formula  space group  system  functional  remark  result
Sr5Si2Se  P4/mmm, tetragonal  La_Sr (4-fold site), 20% La-doped  r²SCAN+rVV10  -  density of states N(E) averaged over approximately EF ± 0.4 eV 0.569 states/eV per atom
ordered AlP0.5As0.5 (11-20) surface  R3m, rhombohedral  t_film = 11.9 Å  LDA  doubtful: it includes the strain energy of another functional's geometry  surface energy 0.96 J/m^2